SiH3CH3 on Si-precovered (13.7 nm⁻²), Si-terminated NbSi2(10-12), A = 1.53 nm² / r2SCAN+rVV10//rev-vdW-DF2 (remark: the same calculation in rev-vdW-DF2 missed its lab check on clean surfaces; the layer has a lower arrangement that the search missed; it binds differently on the clean surface) / change in adsorption energy relative to the clean surface (positive = weaker binding): 0.55 eV
hydroxylated wurtzite ZnO(10-10) (OH_t 3.0 nm⁻², OH_br 3.0 nm⁻², H2O 3.0 nm⁻²), Al atom (in C4H10AlO; bonded to O and C, and to 2 O of the surface) of the adsorbed product of the step O-H* + AlMe2(OiPr) → O-AlMe(OiPr)* + CH4, at a coverage of 0.75/nm² / PBEsol ΔSCF on r2SCAN+rVV10 geometries (remark: its lab check passed, but had no case like this; its calibration, in a metal, may not carry over; the product may have lower forms) / E_B(Al 2p3/2) (adsorbate-free surface E_vac = 0, calibrated to one experimental line): 78.03 eV
non-crystalline Ga-Zn oxide of metal composition Ga:Zn = 5:1, O atom (bonded to 2 Ga and 1 Zn; 3.69 Å from the defect) at an O vacancy holding two H (charge +2; as one H on metal and a hydroxyl; the missing O was bonded to 3 Ga; nearest metals Ga at 1.8 Å, Ga at 1.8 Å, Ga at 2.5 Å, Ga at 3.3 Å and Ga at 3.4 Å) / r2SCAN (remark: not checked against measurements; a learned potential made the glass; without the cell's charged background, about 0.2 eV higher per unit of positive charge; with the core hole its sign may differ) / initial-state O 1s core-level binding energy shift relative to the O average in the defect-free film: 0.41 eV / initial-state ΔBE(O 1s) vs. the same atom without the defect: 0.26 eV
alpha-aluminum(III) oxide, Ta_i, charge 0, spin 1/2, about C1 symmetry, nucleus: Al with 5 O at 1.79 to 2.05 Å, 2.31 Å from the atom with the most spin / r2SCAN on HSE06 geometries / quadrupole coupling constant C_Q(²⁷Al): -14.6 MHz / ∫(ρ↑ − ρ↓) dV over the atom's Voronoi cell: 0.008 electrons
initially bare NbN(100), after replacing 2.6 N per nm² by 3 F each, 0.78 nm² cell / r2SCAN+rVV10 / q_F from Bader charge analysis, averaged over added F with 1 Nb in the first coordination shell: -0.63 e / mean F-Nb bond distance for added F coordinated to 1 Nb: 1.874 Å
SiO2 on 4H-SiC(0001) and (000-1), Si atom (bonded to 4 C at 1.84 to 1.88 Å; bonded to the added C; 5.8 Å into the 4H-SiC from the interface at the Si face (0001) of 4H-SiC) at interstitial C (charge +1; spin moment 1 μB; 6.8 Å into the 4H-SiC from the interface at the Si face (0001) of 4H-SiC) in a stack / PBEsol ΔSCF on HSE06 geometries (remark: atoms' shifts narrowly missed their lab check; one small model of the interface; the mean of any spin-split line; the frozen core made Si's shifts 12% too large in test molecules) / Si 2p core-level shift relative to the same atom in the defect-free structure: 0.43 eV
(01-12)-oriented Cr2O3 with a clean surface, reaction Cr(CH3COO)* + CH3COOH(g) → Cr(CH3COO)2* + H* (on O) at a top Cr atom (originally bonded to 5 O), cell area 1.32 nm² / ωB97M-V//r2SCAN+rVV10 (remark: not checked against measurements; a state may be metastable) / ligand uptake energy (negative = exothermic): -2.31 eV
3C-gallium monophosphide, N_P–H_i center, charge 0, spin 1/2, about C3v symmetry, nucleus: H with 1 N at 1.04 Å, part of the defect, 2.12 Å from the atom with the most spin / r2SCAN on HSE06 geometries / A_iso(¹H): -31.9 MHz / axial component b of the ¹H hyperfine tensor (with A∥ = a + 2b): 26.1 MHz / ∫(ρ↑ − ρ↓) dV over the atom's Voronoi cell: 0.198 electrons
gaseous W(OH)2, name: dihydroxotungsten / G0W0@ωB97X-D3(BJ)//ωB97X-D3(BJ) (remark: not checked against measurements; a ground state's spin is unsure) / binding energy of occupied level 1 counted down from the HOMO, degenerate levels counted once: 6.6 eV / binding energy of occupied level 2 counted down from the HOMO, degenerate levels counted once: 8.0 eV / binding energy of occupied level 3 counted down from the HOMO, degenerate levels counted once: 8.1 eV / binding energy of occupied level 4 counted down from the HOMO, degenerate levels counted once: 12.6 eV / binding energy of occupied level 5 counted down from the HOMO, degenerate levels counted once: 13.6 eV / binding energy of occupied level 6 counted down from the HOMO, degenerate levels counted once: 16.9 eV
Ba-doped tetragonal (P42/nmc) Hf0.5Zr0.5O2 with Ba on 3.12% of cation sites and compensating vacancies on 1.56% of O sites, -1% biaxial strain relative to the polar phase's (001) plane, lowest-energy orientation for this phase, one Zr16Hf15BaO63 SQS cell / HSE06 on r2SCAN+rVV10 geometries (remark: the same calculation in r2SCAN+rVV10 missed its lab check; the tetragonal cell is distorted, and is tetragonal only on average) / energy above the polar Pca2_1 film: 49.2 meV per formula unit
Be on Ta's site in amorphous Ta4N, mean over sites / r2SCAN (remark: not checked against measurements; a learned potential made the glass; sites were chosen for an easy hop of the host's atom) / ΔE‡ for the hop into a neighboring Ta vacancy: 0.72 eV
bimolecular gas-phase abstraction step Cl + B(CH3)3 → B(CH2)(CH3)2 + HCl / PBE0-D3(BJ)//ωB97X-D3(BJ) (remark: the same calculation in ωB97M-V missed its lab check on activation energies; the saddle lies below the separated products; a lower saddle may exist) / enthalpic barrier at 298 K from infinitely separated reactants along the doublet reaction path: -38.2 kJ/mol
bare monoclinic HfO2(001), surface Hf atom (bonded to 4 O, and to O and F of the adsorbate; 0.8 Å below the adsorbate-free surface's top heavy atom) beside intact adsorbed hexafluoroacetylacetone (enol), coverage 0.95 per nm² / HSE06 ΔSCF on r2SCAN+rVV10 geometries (remark: its lab check passed, but had no case like this; the surface is metastable, as it has a lower form; its calibration, in a metal, may not carry over; at best metastable, as a reacted form is lower; a bond of the surface opens; less sure for a transition metal in a compound) / E_B(Hf 4f7/2) (adsorbate-free surface E_vac = 0, calibrated to one experimental line): 22.45 eV
Mo(110)/w-Al0.67Sc0.33N(0001)/Mo(110) capacitor in short circuit, 8 cation planes thick, ordered alloy with zigzag chains of the rarer cation, bcc Mo strained to fit the film, single domain, with Mg in place of all the outermost cations at its top interface, at the top electrode / r2SCAN+rVV10 (remark: this method missed its lab check; an interface reacted; includes any change in the interface's bonding) / Φ_n(P away from electrode) − Φ_n(P toward electrode): 0.67 eV / effective screening length λ: 0.028 Å
orthorhombic palladium monosilicide in Pnma, chlorine displaced off-center from the palladium lattice site / r2SCAN (remark: only metastable, as the same atoms are lower as a pair) / defect relaxation volume (192-site supercell): 12.7 Å3 / minimum interatomic distance between the defect atom and Si: 2.13 Å / Δr(Cl), displacement of the defect atom from the site centre: 1.11 Å / QTAIM charge of the Cl defect atom: -0.77 e
β-Si3N4(0001) slab terminated by 6.0 OH and 6.0 NH per square nanometer of surface, Hf atom (in C11H24HfN3; bonded to 3 N and 5 C, and to O of the surface) of reacted HfCp(NMe2)3 (turned into C11H24HfN3 (with H from the slab, on O)), at a coverage of 0.67/nm² / HSE06 ΔSCF on r2SCAN+rVV10 geometries (remark: its lab check passed, but had no case like this; the surface is metastable, as it has a lower form; its calibration, in a metal, may not carry over; other products may be lower; less sure for a transition metal in a compound) / E_B(Hf 4f7/2) (adsorbate-free surface E_vac = 0, calibrated to one experimental line): 21.09 eV
unsupported 8-cation-layer ZrO2 (112) slab cleaved from the tetragonal P42/nmc phase, Miller indices referred to a 3.6 × 3.6 × 5.2 Å cell, 5 H2O adsorbed per 37 Å² surface cell on each side / one-shot HSE06 on r2SCAN+rVV10 orbitals and geometries (remark: not checked against measurements; the bare film is only metastable; it may have no barrier to the lower form; some molecules are loosely bound and turn easily; sensitive to the arrangement of H; only metastable) / IE shift vs. bare film (from bulk E_v, avg. of both faces): -1.08 eV
trimethylsilylated α-cristobalite SiO2(101) (2.4 OSiMe3/nm², 2.4 OH/nm²), N atom (in a molecule with no bond to the surface; bonded to 2 C and Si; one of 3 alike) of intact adsorbed SiH(NMe2)3, at a coverage of 0.61/nm² / PBEsol ΔSCF on r2SCAN+rVV10 geometries (remark: not checked against measurements; one of several forms of this termination) / shift in nitrogen 1s binding energy from that of nitrogen bonded to 2 C and Si in tris(dimethylamino)silane vapour: -0.33 eV
(2×1)-reconstructed Ge(100) surface with each dimer capped by one OH and one H and all OH on the same side of the row, band of the antisymmetric N-C stretch of CH3 bonded to N (3 modes per cell) at the reacting site after the step O-H* + Hf(NMe2)4 → O-Hf(NMe2)3* + HNMe2, simulation cell of 1.3 nm² / r2SCAN+rVV10 (remark: the product may have lower forms) / intensity-weighted average harmonic wavenumber: 1174 1/cm
TiN(111) with NH adsorbed at 100% of the lattice positions that the next N atoms would occupy, F atom (in ClF, which has no bond to the surface; bonded to Cl) of reacted ClF3 (split into ClF2 (on Ti) and F (on Ti)), at a coverage of 1.08/nm² / r2SCAN on r2SCAN+rVV10 geometries (remark: an idealized termination; other products may be lower) / Bader charge on F in the ground state: -0.47 e
amorphous indium gallium zinc oxide with an atomic ratio of In:Ga:Zn = 2:1:3, In atom (with a share of the trapped electrons; neighbours O at 2.08, 2.21, 2.22 and 2.32 Å; nearest metal Zn at 2.71 Å; 2.45 Å from the defect) at an O vacancy holding one H (charge -1; as H on metal; the missing O was bonded to 2 In and 1 Ga; nearest metals Ga at 2.0 Å, In at 2.4 Å, In at 2.4 Å, Zn at 3.1 Å and Ga at 3.1 Å) / LAK ΔSCF on r2SCAN geometries (remark: not checked against measurements; a learned potential made the glass; it may ionize in a larger cell; metals trap two of the electrons, and in HSE06 such forms are almost never as stable as charge +1; includes a lasting rearrangement of the glass; without the cell's charged background, about 0.2 eV higher per unit of positive charge) / E_B(In 3d) − ⟨E_B(In 3d, defect-free film)⟩: -0.33 eV
amorphous In-Ga oxide (In:Ga = 1:5), Ga atom (neighbours O at 1.80, 1.83 and 1.85 Å; H at 1.71 Å; nearest metal Ga at 3.04 Å; 1.71 Å from the defect) at an O vacancy holding two H (charge +2; as one H on metal and a hydroxyl; the missing O was bonded to 3 Ga; nearest metals Ga at 1.9 Å, Ga at 1.9 Å, Ga at 3.1 Å, Ga at 3.8 Å and Ga at 3.9 Å) / HSE06 on r2SCAN geometries (remark: such values missed their lab check; a learned potential made the glass) / ⁷¹Ga NMR quadrupolar coupling parameter C_Q: 21.1 MHz / EFG asymmetry parameter η: 0.57
reaction SiHCl3* → SiHCl2* + Cl* on Si-terminated Mo3Si(110) precovered with 3.7 PF3 per nm², A = 1.35 nm² / harmonic transition-state theory on rev-vdW-DF2 (remark: this method missed its lab check on clean surfaces' barriers; a lower path, on which other bonds change too, may exist) / log10(k_1/s⁻¹), forward step, T = 200 °C: 5.1 / log10(k_1/s⁻¹), forward step, T = 300 °C: 6.2 / log10(k_1/s⁻¹), forward step, T = 400 °C: 7.1 / common logarithm of the rate constant of the back reaction in s⁻¹ per site, at 300 °C and unit coverages: 2.9
amorphous indium gallium zinc oxide with an atomic ratio of In:Ga:Zn = 1:4:1, O atom (bonded to 2 In and 1 Ga at 1.85 to 2.14 Å), quenched structure 5, no defects / r2SCAN (remark: such values missed their lab check; a learned potential made the glass; the sign means little, as η is near 1) / ¹⁷O NMR quadrupolar coupling parameter C_Q: 5.24 MHz / EFG asymmetry parameter η: 0.96